## ScRhNiHg (F-43m)
PET-OMat-S (machine-learned potential) results
remark: without LO-TO splitting
highest-frequency Γ mode without LO–TO splitting: 201 cm⁻¹

## Pt2AgAu (P2/m)
HISS results
remark: without LO-TO splitting
highest-frequency Γ mode without LO–TO splitting: 203 cm⁻¹

## HgZn3Te4 (Amm2, no. 38)
Stillinger-Weber (force field) results
remark: without LO-TO splitting
highest-frequency Γ mode without LO–TO splitting: 273 cm⁻¹

## Hf2Sn (Cmmm), -1% biaxial strain in the (100) plane
HSE06 results
remark: without LO-TO splitting
highest-frequency Γ mode without LO–TO splitting: 180 cm⁻¹

## Ni2B (I4/mcm, no. 140), -2% (001) biaxial strain
PET-MAD-S 1.6 (machine-learned potential) results
remark: without LO-TO splitting
highest-frequency Γ mode without LO–TO splitting: 511 cm⁻¹

## GaBAs2 (P3m1, no. 156), +1.2% (0001) biaxial strain
PBEsol results
remark: without LO-TO splitting
highest-frequency Γ mode without LO–TO splitting: 621 cm⁻¹

## ScPtAgIn (F-43m)
r2SCAN results
remark: without LO-TO splitting
highest-frequency Γ mode without LO–TO splitting: 210 cm⁻¹

## C40 VSi2
HISS results
remark: without LO-TO splitting
highest-frequency Γ mode without LO–TO splitting: 471 cm⁻¹